compound & method & Al-C distance in the transition state (breaking bond) [Å] & magnitude of the transition state's imaginary frequency (rigid slab) [cm-1] & net Bader charge on the adsorbate in the transition state [e] & zero-point correction to the forward barrier [eV] \\
\hline
decomposition of surface-bound AlH(CH3)Cl to surface-bound AlHCl and CH3 on aluminum-terminated RuAl(100) & rev-vdW-DF2 & 3.28 & 51 & -1.54 & -0.03 \\